Simulation summary

Compound	System	Theory	Remark	Lasting energy change (of the relaxed slab and whatever left it, at rest, over the untouched slab and the free projectile) [eV]
rearranged form of amorphous SiO2 with F	one impact of a neutral 25 eV Xe atom, incident along the normal, aimed at a point 0.1 Å from the highest Si atom, on a line that passes 0.89 Å from F 0.8 Å above the top and 0.10 Å from Si 0.4 Å below the top, slab at 0 K	r2SCAN+rVV10 on r2SCAN geometries	not checked against measurements; one trajectory, not a mean; a learned potential made the glass	5.26
fluorinated m-HfO2(-111) slab with F coverage of 18.3 nm⁻²	one impact of a neutral 25 eV Ar atom, incident at 55° from the normal, on a line that passes 1.61 Å from F 1.2 Å above the top and 1.79 Å from F 0.3 Å above the top, slab at 0 K	r2SCAN	not checked against measurements; one trajectory, not a mean; too near zero to tell its sign	-0.02